Simulation summary

Compound & Case & Theory & Remark & Result \\
\hline
face-centered cubic Rh & vacancy-assisted diffusion of substitutional Mg on Rh sites, path: the lowest for long-range travel & PBEsol & this method missed its lab check & lowest principal component of the activation elastic dipole tensor, transition state minus the orientation average of the ground state (positive if the crystal expands) -1.6 eV; middle principal value of the elastic dipole difference between the transition state and the orientational average of the ground state, positive for expansion 2.4 eV; largest eigenvalue of ΔP$_{ij}$ = P$_{ij}$(saddle) − ⟨P$_{ij}$(ground state)⟩ averaged over orientations (positive for lattice expansion) 14.1 eV \\
ZrO$_{2}$:Lu,Ta (3.12 and 3.12 cat%, respectively) in the monoclinic P21/c phase & stress-free, one quasi-random Zr30LuTaO64 cell & HSE06 on r2SCAN+rVV10 geometries & not checked against measurements & HOMO energy relative to the polar Pca2_1 phase, anion-aligned -0.01 eV; CBM relative to the polar Pca21 phase's CBM, anion-aligned -0.13 eV \\
Ge(OEt)4 adsorbed on bare Cu(111) & coverage 0.67 per nm², intact & r2SCAN+rVV10 & this method missed its lab check; at best metastable, as a reacted form is lower in r2SCAN+rVV10 & E$_{slab}$+ads − E$_{slab}$ − E$_{ads}$,free -1.46 eV \\
formation of W(NH$_{2}$)(OH)Cl$_{4}$ from WOCl$_{4}$ and NH$_{3}$ via gas-phase addition & - & ωB97X-D3(BJ) & - & reaction entropy ΔS$_{r}$ (298 K, 1 bar) -145.0 J/(mol K); ΔZPE of reaction 7.8 kJ mol⁻¹ \\